Simulation summary

DFT (PBEsol) gives CaY2Pt3 (space group P4/mmm) a formation energy per atom of -1.07 eV/atom. HSEsol+SOC gives Pt₃Mg (space group Cmmm) a lowest optical-branch frequency at the BZ center (negative for an imaginary mode) of 84.54 1/cm. DFT (r2SCAN) gives Ag₃Cu (space group Pm3̄m) a cell volume per atom of 15.9 Å³ per atom. DFT (PBEsol) predicts that kesterite CZGSe has a formation energy per atom of -0.34 eV/atom. HSEsol gives Ag2CdSiSe4 (space group I-42m) a calculated minimum vertical band gap of 1.390 eV. r²SCAN+D4+SOC gives Cs3RbAu2P2 (space group Pm) a cell volume per atom of 33.7 Å³ per atom. PET-OMat-S (machine-learned potential) gives PdAuZn (space group Cm) (-2.25% biaxial strain in the (001) plane, other dimensions held) (remark: without LO-TO splitting) a maximum zone-center phonon frequency (no LO-TO splitting) of 201 1/cm. hybrid DFT (HSE06) gives In₄PBiSb₂ (space group R3m) a calculated electronic band gap of 0.00 eV.